Calculated properties

We ran DFT (r2SCAN) on MgBaRb₂Br₆ (space group Fm-3m) and found that its electronic dielectric permittivity εel (r2SCAN meta-GGA) is 2.79.

When ZrMg₂Br₆ (space group P3m1) is calculated with DFT (r2SCAN), the electronic dielectric permittivity εel (r2SCAN meta-GGA) is 5.63.

When AuAgCl₄ (space group P2₁/c) is calculated with DFT (r2SCAN), the electronic dielectric permittivity εel (r2SCAN meta-GGA) is 6.70.

We ran DFT (r2SCAN) on Rb₃OBr (space group Pm-3m) and found that its electronic dielectric permittivity εel (r2SCAN meta-GGA) is 2.81.

When CsAu3S2 (space group R-3m) is calculated with DFT (r2SCAN), the electronic dielectric permittivity εel (r2SCAN meta-GGA) is 4.64.

When Ba₂MgB₂O₆ (space group R-3m) is calculated with DFT (r2SCAN), the electronic dielectric permittivity εel (r2SCAN meta-GGA) is 3.27.

When TaTl₃O₄ (space group Imm2) is calculated with DFT (r2SCAN), the electronic dielectric permittivity εel (r2SCAN meta-GGA) is 4.30.

We ran DFT (r2SCAN) on ZnLi₂GeO₄ (space group Pc) and found that its electronic dielectric permittivity εel (r2SCAN meta-GGA) is 3.09.

We ran DFT (r2SCAN) on Li₂Rb₃Cs₂F₇ (space group I4/mmm) and found that its electronic dielectric permittivity εel (r2SCAN meta-GGA) is 2.19.

When W₃In₂O₁₂ (space group P2/c) is calculated with DFT (r2SCAN), the electronic dielectric permittivity εel (r2SCAN meta-GGA) is 4.47.

When Be₂P₃O₆F₇ (space group R32) is calculated with DFT (r2SCAN), the electronic dielectric permittivity εel (r2SCAN meta-GGA) is 1.63.

We ran DFT (r2SCAN) on Sr2Sb2O2S3 (space group C2) and found that its electronic dielectric permittivity εel (r2SCAN meta-GGA) is 6.89.